Computed values

At the mBEEF level, the neutral Mo vacancy (next to 2 S and 4 Se) in Mo3VS6Se2 in Cm (24-atom simulation cell, with respect to the elemental phases) (remark: doubtful: it includes the strain energy of another functional's geometry) shows an E_f of 5.37 eV. According to HSE, the (100) surface of Ga7Al3 in C2/m (22.2 Å film) (remark: doubtful) has a work function of 4.13 eV. According to HSE, IrPtGe in F-43m has a density of states within about 0.4 eV of the Fermi energy of 0.271 states/eV per atom. According to BLYP, the (110) facet of Y2CoZn in P4/mmm (film thickness 9.6 Å) (remark: doubtful: it includes the strain energy of another functional's geometry) has a surface energy per unit area of 0.95 J/m². According to r²SCAN, Cu2PdCo4Ni in P4/mmm has a calculated electronic band gap of 0.00 eV. At the HSE level, the (11-20) facet of scandium monoselenide in P-6m2 (film thickness 5.4 Å) (remark: doubtful: it includes the strain energy of another functional's geometry) shows a surface energy per unit area of 0.81 J/m². At the OFR2 level, CSn3 in Pmmn (remark: doubtful: it includes the strain energy of another functional's geometry) shows a ΔEf of 0.56 eV/atom. At the DFT-LDA level, Cl substituting for Te (site 1 of 6) in TiMo3Se2Te6 in P3m1 (1 in 18) shows a density of states within about 0.4 eV of the Fermi energy of 0.456 states/eV per atom. According to PET-OMat-S (machine-learned potential), the neutral C vacancy (site 3 of 3) in HfTi4C5 in R-3m (40-atom simulation cell, with respect to the elemental phases) has an E_f of 0.64 eV. At the v2-sregTM level, P substituting for Si (next to 2 Ge and 2 Si) in Sn5Ge3Si4 in Pm (1 in 8) shows a density of states within about 0.4 eV of the Fermi energy of 0.168 states/eV per atom. According to MACE-MPA-0 (machine-learned potential), PdPt3Si4 in Pm has a speed of sound (shear waves, polycrystal) of 2.439 km s⁻¹ and a Debye characteristic temperature from elastic data of 329.8 K. At the PET-OMat-S (machine-learned potential) level, TaNb2MoW12 in Fmmm shows an atomic volume of 16.5 Å^3/atom. According to GGA-PBEsol, GaGe2Sb in I-42d has a ΔEf of 0.03 eV/atom. At the SG4 level, a neutral Cu antisite on the Hf site in HfCuAl2 in P4/mmm (32-atom simulation cell, with respect to the elemental phases) (remark: doubtful: it includes the strain energy of another functional's geometry) shows an E_f of 1.99 eV. At the PET-OMat-S+D3(BJ) (machine-learned potential) level, Ge substituting for Bi in SrBi2O4 in R-3m (1 in 8) shows a ΔE_sub of -1.27 eV. According to PBEsol+DMFT, a neutral Fe antisite on the Sc site (site 2 of 5) in Sc12FeAl3 in P4/mmm (32-atom host supercell) has a maximum dynamically screened moment of a d shell in the paramagnetic state of 2.053 μB and a largest instantaneous d-shell magnetic moment of 2.477 μB.